DFT results

HfO2/SiO2 on Si(001), Hf atom (bonded to 4 O at 1.99 to 2.30 Å and 1 Hf at 3.37 Å; 1.8 Å from the defect's centre; 4.6 Å into the amorphous HfO2 from the SiO2/HfO2 interface nearest the channel's upper face) at an O vacancy (charge 0; 4.5 Å into the amorphous HfO2 from the SiO2/HfO2 interface nearest the channel's upper face) in a stack | r²SCAN ΔSCF on HSE06 geometries (remark: atoms' shifts narrowly missed their lab check; one small model of the interface; without the defect, a final state kept from drawing electrons into an empty level; a final state kept from drawing electrons into an empty level; the frozen core made Hf's shifts 21% too large in test molecules) | XPS binding-energy shift of Hf 4f from the same atom's defect-free value -1.02 eV
the gas-phase silylation GeCl4 + Si2Cl6 → GeCl3SiCl3 + SiCl4 | r²SCAN-D4//ωB97X-D3(BJ) (remark: not checked against measurements) | enthalpy change from reactants to products at 298 K -44.1 kJ mol⁻¹